Simulation summary

Task: estimate the GGA-PBE result for potassium tetrafluoropalladate(II) in No. 139.
Answer: volume per atom 18.0 Å³/atom

Task: estimate the GGA-PBE result for lithium hydride in No. 194.
Answer: incompressibility 30 GPa
In experiments on LiH (Fm-3m), the bulk modulus is 32.35 GPa (298 K, adiabatic).

Task: estimate the GGA-PBEsol result for ordered CdSe0.75Te0.25 in No. 25 (remark: doubtful).
Answer: volume per atom 29.6 Å³/atom

Task: estimate the rVV10 result for CrBr2 in P42/mnm (at 3 GPa).
Answer: volume per atom 24.6 Å³/atom

Q: What does r2SCAN+D3(BJ) give for rock-salt lithium chloride in No. 225 (+2% biaxial strain in the (001) plane, other dimensions held) (remark: doubtful)?
A: The min. optical phonon freq. at Γ (imag. as negative) is 145.6 cm⁻¹.

Q: What does PBE+D3 give for a free-standing 2D crystal of diarsenic tritelluride?
A: The VBM depth below vacuum is 4.81 eV.

Q: What does PET-OMat-S (machine-learned potential) give for WMoIrAg in No. 25 (-1.6% uniaxial strain along [100])?
A: The volume per atom is 15.5 Å³/atom.

Task: estimate the GFN1-xTB (tight binding) result for ordered PbSe0.5Te0.5 in No. 123 (remark: without LO-TO splitting).
Answer: highest Γ-point phonon frequency 93 cm⁻¹

Task: estimate the optB88-vdW result for SnHgS2 in No. 187.
Answer: volume per atom 31.4 Å³/atom

Task: estimate the r²SCAN result for MgPbSSe in P3m1.
Answer: formation enthalpy -0.96 eV/atom

Q: What does revPBE give for isoferroplatinum (Pt3Fe) (remark: not the ground state)?
A: The magnetic moment is 1.08 μB per atom.
Measurements on Pt3Fe (disordered, Fm-3m) find a saturation moment per atom of 1 μB (disordered by plastic deformation, 24.9 at.% Fe).

Q: What does PET-OMAD-S (machine-learned potential) give for Zn6SSe5 in Cm?
A: The incompressibility is 65 GPa.